rev-vdW-DF2 gives CuCl adsorbed on Al-terminated θ-CuAl2(001) precovered with 6.8 CH3 per nm² (1.46 nm² cell) (remark: the surface itself rearranges; the layer rearranges into a higher form than its reference, and a lower one may exist; an adsorbed state may be short-lived) a shortest bond from adsorbate Cu to surface Cu of 2.35 Å, a shortest bond from adsorbate Cu to surface Al of 2.59 Å and a Cu-Cl bond length within the adsorbate of 2.11 Å.
rev-vdW-DF2 predicts that Cu(vtms) adsorbed on Cu(111) (vtms: vinyltrimethylsilane, SiC5H12) has a shortest bond from adsorbate Cu to surface Cu of 2.42 Å, a longest Cu-C bond length within the adsorbate of 2.08 Å, a C-C bond length within the adsorbate of 1.38 Å and a longest C-Si bond length within the adsorbate of 1.89 Å.